When the (110) facet of Ba₂AuP (Fm3̄m, No. 225) (16.5-Å-thick slab) is calculated with r2SCAN+D3(BJ)-ATM+SOC, the ionisation energy is 2.97 eV.
When the (010) facet of Co₄Pd₃ (Immm, No. 71) (8.8-Å-thick slab) is calculated with GGA-PBEsol, the surface formation energy is 2.33 J m⁻².
When the (001) facet of baryte (BaSO₄) (10.7-Å-thick slab) is calculated with HSE12 (remark: doubtful: it includes the strain energy of another functional's geometry), the surface formation energy is 0.35 J m⁻².
We ran sX-LDA on SrMg2Sb2O8 (P-3) and found that its computed E_gap is 3.89 eV.
We ran BEEF-vdW on a neutral vacancy on the Se sublattice (site 1 of 3) in Sb₂SSeTe (P1, No. 1) (30-atom cell, chemical potentials of the pure elements) (remark: doubtful: it includes the strain energy of another functional's geometry) and found that its formation energy E_f is 1.05 eV.
When KSrBr₃ (Cmcm, No. 63) is calculated with r2SCAN+rVV10, the ΔE_f is -2.43 eV/atom.
We ran AM05 on neutral antisite Mg on the Ca sublattice in CaMg₂La (Fm3̄m, No. 225) (calculated in a cell of 32 atoms) and found that its density of states within about 0.4 eV of the Fermi energy is 0.899 states/eV per atom.
When RbNaCuP (P2₁/m, No. 11) is calculated with MACE-MPA-0 (machine-learned potential), the Debye temperature derived from elastic moduli is 197.1 K.
We ran rMS-RPBEl on an In substitutional on Al in YPt₄Ga₂Al (R3̄m, No. 166) (1 out of 4) (remark: doubtful: it includes the strain energy of another functional's geometry) and found that its energy of substitution is 2.19 eV.
We ran PET-OMAD-S (machine-learned potential) on ScSbTe (I4/mmm, No. 139) and found that its volume per atom is 24.7 Å³/atom.
When the (110) facet of MgSc₂Hf (P4/mmm, No. 123) (11.3-Å-thick slab) is calculated with GGA-PBEsol, the density of states within about 0.2 eV of the Fermi energy is 1.426 states/eV per atom.
When Ag₃ZrSe₄ (Fmm2, No. 42) is calculated with r²SCAN, the volume per atom is 27.4 Å³/atom.
We ran GGA-PBEsol on the (001) facet of Ba₂Sr₈Mg (C2/m, No. 12) (8.7-Å-thick slab) and found that its surface formation energy is 0.51 J m⁻².
We ran r2SCAN+rVV10 on a Co substitutional on Ni in NiCu₂Al₂ (R3̄m, No. 166) (1 out of 7) (remark: doubtful: it includes the strain energy of another functional's geometry) and found that its energy of substitution is 0.12 eV.
We ran GGA-PBEsol on the (010) facet of Sc₂Ru₃Al (Cmmm, No. 65) (6.6-Å-thick slab) and found that its electron work function is 4.40 eV.
When neutral antisite Ta on the Hf sublattice (site 3 of 3) in Hf₃Zr₂TaN₆ (P3m1, No. 156) (48-atom cell, chemical potentials of the pure elements) is calculated with HSE (remark: doubtful: it includes the strain energy of another functional's geometry), the formation energy E_f is 1.35 eV.
When Ga₄N₂PSb (Amm2, No. 38) is calculated with GGA-PBEsol, the density of states within about 0.4 eV of the Fermi energy is 0.154 states/eV per atom.
We ran r²SCAN on the (100) facet of ordered In₀.₂Ga₀.₈P₀.₈Sb₀.₂ (Imm2, No. 44) (7.9-Å-thick slab) and found that its ionisation energy is 5.33 eV.
We ran OFR2 on CaPtAs (P6̄m2, No. 187) and found that its density of states within about 0.2 eV of the Fermi energy is 0.454 states/eV per atom and its ⟨v_F⟩ is 6.100 10⁵ m/s.
When the (001) facet of Au₅Ag₂In₃ (C2/c, No. 15) (10.3-Å-thick slab) is calculated with r²SCAN, the electron work function is 4.50 eV.
We ran GGA-PBEsol on the (100) facet of Sc₂Ag₂Al (Cmmm, No. 65) (8.8-Å-thick slab) and found that its surface formation energy is 1.49 J m⁻².
When ordered CdAl₁.₅In₀.₅O₄ (R3̄m, No. 166) is calculated with MACE-MPA-0 (machine-learned potential), the bulk modulus B is 152 GPa.
When the (010) surface of Ga3NAsSb (Imm2) (3.9 Å film) is calculated with r²SCAN (remark: doubtful: the k-points may have missed a band edge, or a crossing of bands), the density of states within about 0.2 eV of the Fermi energy is 0.101 states/eV per atom.
We ran PBE0 on Co substituting for Al in AlPS3Se (P1) (1 in 6) (remark: doubtful) and found that its computed largest gap near E_F is 1.769 eV.